Calculated properties

Formula & Space group & Method & Result \\
\hline
C14H14N6O & Cc, No. 9 & HSE & computed electronic band gap 5.8 eV \\
In2AgSr2 & Amm2, No. 38 & r²SCAN & volume per atom 30 Å³ per atom \\
Sn5BiSe6 & C2/m, No. 12 & r2SCAN+rVV10 & average atomic basin volume of bismuth from Bader analysis 25.7 Å³; average atomic basin volume of tin from Bader analysis 24.0 Å³; average atomic basin volume of selenium from Bader analysis 29.7 Å³ \\
C13H10Cl2N2O & P-1, No. 2 & r2SCAN+rVV10 & occupation n_2p per N atom 3.4; VBM-referenced center of mass of the occupied N 2p partial DOS -4.47 eV; occupation n_3p per Cl atom 5.0; VBM-referenced center of mass of the occupied Cl 3p partial DOS -3.36 eV \\
MgB & Fmmm, No. 69 & r²SCAN & B NQCC (absolute value) 1.65 MHz; highest ν_NQR(B) 0.826 MHz \\
Ag4Cu2Ba3 & C2/m, No. 12 & r²SCAN & unscreened Drude plasma frequency ħω_p 3.84 eV; minimum unscreened plasma energy over polarizations 3.15 eV; first (lowest) plasmon energy 7.66 eV; plasmonic quality factor −ε1/ε2 at 633 nm 0.55; fraction of incident sunlight absorbed by an opaque specimen 44 %; visible light transmittance of a 10 nm film 40 % \\
Bi2WO10Te2 & C2/c, No. 15 & r2SCAN+rVV10 & Te-site Vzz -50.0 ×10²¹ V/m²; (Vxx − Vyy)/Vzz at the Te site 0.04 \\
IrCaBa2O6 & Fm-3m, No. 225 & r²SCAN & density-of-states mass of conduction electrons 1.3 mₑ; Nc at room temperature 3.5e+19 per cm³; splitting between the lowest CB and the next like-spin CB 0.49 eV; effective mass of holes 2.6 mₑ; hole DOS mass mdh 3.3 mₑ; effective density of states in the valence band at room temperature 1.5e+20 per cm³ \\
V2PdO6 & C2/c, No. 15 & r2SCAN + SOC & valence-band spin splitting Δv 0.00 meV; coefficient α of the SOC-induced valence-band spin splitting 0.00 eV Å; spin splitting ΔCB 0.00 meV; coefficient α of the linear-in-k spin splitting in the conduction band 0.00 eV Å \\
InCo4O8 & C2/m, No. 12 & r2SCAN+U shifted to the HSE06 gap & index of refraction at 589 nm for light polarized 20° from the c-axis 2.39; index of refraction for b-polarized light (589 nm) 2.65; index of refraction at 589 nm along a principal axis tilted 12° from a 3.08 \\
TaK2CsPo4 & I-42m, No. 121 & r2SCAN + SOC & valence-band spin splitting Δv 19 meV; coefficient α of the SOC-induced valence-band spin splitting 0.35 eV Å; spin splitting ΔCB 5 meV; coefficient α of the linear-in-k spin splitting in the conduction band 0.15 eV Å \\
MnK3Cl5 & I4/mcm, No. 140 & r2SCAN+U+rVV10 & basal-plane hole effective mass 16 mₑ; mh* (∥ c) 21 mₑ \\